Calculated properties

Compound  Space group  Case  Functional  Mean radial displacement of the defect's first coordination shell (positive outward) [Å]  Greatest distance moved by any host atom [Å]
K$_{8}$Na$_{3}$Tl$_{13}$  #166  neutral Na-on-Tl antisite (next to 5 K, 1 Na and 6 Tl), 24-site supercell  r2SCAN meta-GGA  0.077  0.159
AlPSe$_{3}$  #12  neutral Se-site vacancy (next to 2 Al and 1 P), 30-site supercell  r²SCAN+D3(BJ)  0.128  0.522
Ir$_{6}$Zn$_{5}$Ge  #65  neutral Ge-on-Zn antisite (site 3 of 3), 36-site supercell  r2SCAN meta-GGA  -0.002  0.058
LaHfP2  R-3m  neutral La vacancy, 28-atom cell  r2SCAN meta-GGA  -0.012  0.069
Ca$_{2}$HfPt$_{4}$Ga$_{3}$  #115  neutral Pt-site vacancy (site 2 of 3), 30-site supercell  r2SCAN meta-GGA  -0.165  0.169
CsAgAu2Se2  C2/m  neutral Ag vacancy, 36-atom cell  r2SCAN meta-GGA  -0.085  0.157
LaAg$_{8}$Zn$_{4}$  #12  neutral Ag-on-Zn antisite, 26-site supercell  r2SCAN meta-GGA  0.045  0.068
MoPd$_{4}$  #166  neutral Pd-on-Mo antisite, 35-site supercell  r2SCAN meta-GGA  0.019  0.071